Computed values

formula; theory; remark; Allen-Feldman thermal conductivity at 300 K [W m⁻¹ K⁻¹]; thermal diffusivity coefficient at 300 K [mm²/s]
a-Sn₀.₈Si₀.₁₂Zn₀.₀₈O₁.₉₂; r2SCAN+rVV10; "a learned potential made the glass; this method failed its lab check; its conductivities tend to be low"; 0.738; 0.307
a-Ag₇Ge₇Sb₂₅Se₆₁; r2SCAN+rVV10; "a learned potential made the glass; this method failed its lab check; its conductivities tend to be low"; 0.166; 0.121
amorphous Zr48Si26Hf17La9 oxide; r2SCAN+rVV10; "a learned potential made the glass; this method failed its lab check; its conductivities tend to be low"; 0.807; 0.347
a-ZrO₂-HfO₂-TiO₂-La₂O₃ (29.5 mol% HfO₂, 20.8 mol% TiO₂ and 9.3 mol% La₂O₃, balance ZrO₂); r2SCAN+rVV10; "a learned potential made the glass; this method failed its lab check; its conductivities tend to be low"; 0.872; 0.353
a-In₀.₆₃Ga₀.₂₇Zn₀.₁O₁.₄₅; r2SCAN+rVV10; "a learned potential made the glass; this method failed its lab check; its conductivities tend to be low"; 0.779; 0.307
amorphous In53Al21Zn16Sn10 oxide; r2SCAN+rVV10; "a learned potential made the glass; this method failed its lab check; its conductivities tend to be low"; 0.784; 0.311
a-Sc₂O₃-TiO₂-ZrO₂-La₂O₃ (32.9 mol% ZrO₂, 19.1 mol% Sc₂O₃ and 12.5 mol% La₂O₃, balance TiO₂); r2SCAN+rVV10; "a learned potential made the glass; this method failed its lab check; its conductivities tend to be low"; 0.964; 0.391
a-B₆₈N₃₂ (ρ = 3.021 g/cm³); r2SCAN+rVV10; "a learned potential made the glass; this method failed its lab check; its conductivities tend to be low"; 2.19; 0.835
amorphous Al₂O₃-doped SiO₂ (20.5 mol% Al₂O₃); r2SCAN+rVV10; "a learned potential made the glass; this method failed its lab check; its conductivities tend to be low"; 0.936; 0.523
a-Ge₂₄Sb₂₈Se₂₅Te₂₃; r2SCAN+rVV10; "a learned potential made the glass; this method failed its lab check; its conductivities tend to be low"; 0.158; 0.121
a-C₇₆O₁₀Si₁₄ (ρ = 2.637 g/cm³); r2SCAN+rVV10; "a learned potential made the glass; this method failed its lab check; its conductivities tend to be low"; 1.45; 0.747
a-Ge₇Sb₂₃Se₄₆Te₂₄; r2SCAN+rVV10; "a learned potential made the glass; this method failed its lab check; its conductivities tend to be low"; 0.148; 0.117
a-S₂₉Sb₃₄Se₃₇; r2SCAN+rVV10; "a learned potential made the glass; this method failed its lab check; its conductivities tend to be low"; 0.172; 0.126
a-C₀.₅₅H₀.₃₅Si₀.₁ (ρ = 2.283 g/cm³); r2SCAN+rVV10; "a learned potential made the glass; the glass is under strong stress; this method failed its lab check; its conductivities tend to be low"; 1.06; 0.529
a-As₁₃Sb₃₁Se₅₆; r2SCAN+rVV10; "a learned potential made the glass; this method failed its lab check; its conductivities tend to be low"; 0.163; 0.123
a-TiO₂-Ta₂O₅ (29 mol% Ta₂O₅, balance TiO₂); r2SCAN+rVV10; "a learned potential made the glass; this method failed its lab check; its conductivities tend to be low"; 0.845; 0.350
a-Sn₀.₇₆Mg₀.₁₈Ga₀.₀₆O₁.₇₉; r2SCAN+rVV10; "a learned potential made the glass; this method failed its lab check; its conductivities tend to be low"; 0.831; 0.334
amorphous Ti74Nb20Bi6 oxide; r2SCAN+rVV10; "a learned potential made the glass; this method failed its lab check; its conductivities tend to be low"; 1.03; 0.414
a-Sb₃₅Se₃₈Te₂₇; r2SCAN+rVV10; "a learned potential made the glass; this method failed its lab check; its conductivities tend to be low"; 0.168; 0.134
a-In₀.₄₃Zn₀.₃₉Sn₀.₁₈O₁.₃₉₅; r2SCAN+rVV10; "a learned potential made the glass; this method failed its lab check; its conductivities tend to be low"; 0.776; 0.303
a-Hf₀.₆₅Zr₀.₃₅O₂; r2SCAN+rVV10; "a learned potential made the glass; this method failed its lab check; its conductivities tend to be low"; 0.874; 0.347
a-SnO₂-In₂O₃-SiO₂-Ga₂O₃ (21.4 mol% SiO₂, 10.7 mol% In₂O₃ and 8.3 mol% Ga₂O₃, balance SnO₂); r2SCAN+rVV10; "a learned potential made the glass; this method failed its lab check; its conductivities tend to be low"; 0.719; 0.302
amorphous Ge16As9P7Se68; r2SCAN+rVV10; "a learned potential made the glass; this method failed its lab check; its conductivities tend to be low"; 0.142; 0.109
a-ZrO₂-La₂O₃-HfO₂-TiO₂ (13.6 mol% HfO₂, 13.6 mol% TiO₂ and 13 mol% La₂O₃, balance ZrO₂); r2SCAN+rVV10; "a learned potential made the glass; this method failed its lab check; its conductivities tend to be low"; 0.893; 0.371
a-HfO₂-ZrO₂-MgO (24 mol% ZrO₂ and 12 mol% MgO, balance HfO₂); r2SCAN+rVV10; "a learned potential made the glass; this method failed its lab check; its conductivities tend to be low"; 0.871; 0.339
a-Si₀.₂₃C₀.₄₉N₀.₂₈ (ρ = 2.348 g/cm³); r2SCAN+rVV10; "a learned potential made the glass; the alloy has partly unmixed; this method failed its lab check; its conductivities tend to be low"; 1.19; 0.658
amorphous Hf46Al38Si16 oxide; r2SCAN+rVV10; "a learned potential made the glass; this method failed its lab check; its conductivities tend to be low"; 0.829; 0.342
a-Ga₂O₃-SiO₂-WO₃ (34.2 mol% Ga₂O₃ and 26.8 mol% WO₃, balance SiO₂); r2SCAN+rVV10; "a learned potential made the glass; this method failed its lab check; its conductivities tend to be low"; 0.519; 0.268
a-Al₀.₈Si₀.₂O₁.₆; r2SCAN+rVV10; "a learned potential made the glass; this method failed its lab check; its conductivities tend to be low"; 1.34; 0.576
a-Ta₂O₅-WO₃-GeO₂-TiO₂ (31.6 mol% Ta₂O₅, 22.4 mol% GeO₂ and 11.8 mol% TiO₂, balance WO₃); r2SCAN+rVV10; "a learned potential made the glass; the cells have voids; this method failed its lab check; its conductivities tend to be low"; 0.543; 0.273
a-Si₁₆Te₈₄; r2SCAN+rVV10; "a learned potential made the glass; this method failed its lab check; its conductivities tend to be low"; 0.123; 0.113
a-Hf₀.₆₇Al₀.₃₃OxNy (N/(N+O) = 0.14); r2SCAN+rVV10; "a learned potential made the glass; this method failed its lab check; its conductivities tend to be low"; 0.823; 0.329